Computed values

Compound	Symmetry	System	Method	Remark	Result
lead tin selenide PbSnSe2	#2	Bi(Se) (next to 2 Pb and 4 Sn), 1 of 12 replaced	WC	-	theoretical energy gap between occupied and unoccupied states 0.000 eV
Ru-Al compound RuAl12	#204	neutral Ru(Al), supercell size: 26 atoms, chemical potential limit: Al-rich	HSE	doubtful: it includes the strain energy of another functional's geometry	formation energy E_f 1.85 eV
Rb10CuAuO4Te2	#139	-	SCAN	-	V/N 33.1 A^3/atom
NaHgBiF6	P3	neutral F interstitial, 27-atom cell	TASK	-	theoretical energy gap between occupied and unoccupied states 1.202 eV
gold zinc germanide Au4ZnGe	#70	-	vdW-DF2	-	electronic density of states near the Fermi level (within about 0.4 eV) 0.364 states/eV per atom
LaCoPO (100) surface	#129	d_slab = 3.9 Å	GGA-PBEsol	-	largest local spin magnetic moment μ_spin 0.000 Bohr magnetons
Cu-Ni-Al-Ru compound CuNiAl4Ru4	#83	-	optB88-vdW	-	electronic density of states near the Fermi level (within about 0.4 eV) 0.723 states/eV per atom
sodium ruthenium hydride Na4RuH6	#167	Mn(Ru), 1 of 4 replaced	HSE	doubtful: it includes the strain energy of another functional's geometry	ΔE_sub 2.77 eV
SrYCuSe3	P21/m	(010) surface, 8.1 Å film	GGA-PBEsol	-	VBM depth below vacuum 4.86 eV
La4SnPTe2	P2/m	neutral P-on-Te antisite (site 2 of 2), 32-atom cell, from the pure elements	HSE	doubtful: it includes the strain energy of another functional's geometry	formation energy E_f 0.46 eV
Ag-Al compound Ag3Al5	#10	neutral V(Ag) (next to 6 Ag and 6 Al), 32-atom simulation cell	optB88-vdW	-	electronic density of states near the Fermi level (within about 0.4 eV) 0.314 states/eV per atom
LaYSiO5	#7	Sb(Si) (site 1 of 2), 1 of 4 replaced	r²SCAN	-	ΔE_sub 7.04 eV
ordered Mg0.2Zn0.8Sc	#123	-	HSE	-	electronic density of states near the Fermi level (within about 0.2 eV) 0.597 states/eV per atom
ordered CdS0.25Se0.75	#6	neutral Se(S) (site 1 of 2), 32-atom cell, μ_i = μ_i(pure element)	HSE	-	formation energy E_f 0.02 eV
HfTe3	P-1	-	r2SCAN+D3(BJ)	-	V/N 29.1 A^3/atom
Y2SiSe (11-20) surface	#166	d_slab = 10.1 Å	r2SCAN+rVV10	-	theoretical band gap E_g 0.00 eV
platinum copper germanide Pt2Cu5Ge	#55	(100)-oriented surface, d_slab = 5.2 Å	GGA-PBEsol	-	surface formation energy 1.73 J/m2
Ir5Sn7	I4mm	Bi substituting for Sn (site 1 of 3), 1 in 21	DFT-LDA	doubtful: it includes the strain energy of another functional's geometry	ΔE_sub 0.69 eV
Rb4OBr2	I4/mmm	(100) surface, 8.1 Å film	HSE	-	avg. NN distance r_NN 2.931 angstrom; slab thickness d between the centres of the outermost atoms 6.115 angstrom; shortest interatomic distance d_min 2.668 angstrom
Mg-Au compound Mg2Au9	#2	neutral V(Au) (site 2 of 5), supercell size: 33 atoms, chemical potential limit: Mg-rich	GGA-PBEsol	-	formation energy E_f 0.43 eV
Fe-Pd-Cu compound FePd2Cu	#123	(110)-oriented surface, d_slab = 5.8 Å	optPBE-vdW	-	electronic density of states near the Fermi level (within about 0.2 eV) 0.738 states/eV per atom; largest local spin magnetic moment μ_spin 3.163 Bohr magnetons
Ca2LaGaN	Cmmm	-	r²SCAN	-	V/N 23.8 A^3/atom
Sr2Cu2CoO2S2	I4/mmm	(100) surface, 5.7 Å film	GGA-PBEsol	-	electronic density of states near the Fermi level (within about 0.2 eV) 0.330 states/eV per atom; spin polarization ratio near the Fermi energy -49.91 %; largest local spin magnetic moment μ_spin 1.929 Bohr magnetons
RuB	P-6m2	Zn substituting for Ru, 25% Zn	PBEsol+DMFT	-	maximum PM-phase persistent d-shell moment 0.031 Bohr magnetons; largest instantaneous d-electron local moment 1.502 Bohr magnetons